{"compound": "amorphous SiO2 with 4.1 OH per nm²", "system": "band of the bend of CH bonded to two C and Ru (the 4th highest in wavenumber of 4 such; 6 modes per cell) at the reacting site before the step O-H* + O-Ru(C5H5)* → (O)2Ru* + CpH (earlier: RuCp2 binds at O-H and loses Cp as CpH), 1.5 nm² cell", "method": "r2SCAN+rVV10", "remark": "such values missed their lab check in r2SCAN+rVV10; one small patch, and a learned potential made the glass", "ω_harm (lowest mode of the band) [1/cm]": 828, "ν̃_harm of the band's highest-wavenumber component [1/cm]": 901}